Computed values

Within hybrid DFT (HSE06), Na4La2(CO3)5 (Cmc21) is found to have a theoretical band gap of 6.7 eV. La2MnCrO6 (P-1) was studied in hybrid DFT (HSE06), where its theoretical band gap equals 2.6 eV. RbCdAs (P63/mmc) was studied in hybrid DFT (HSE06), where its theoretical band gap equals 0.4 eV. BaSrSi2O6 (C2/c) was studied in hybrid DFT (HSE06), where its theoretical band gap equals 6.5 eV.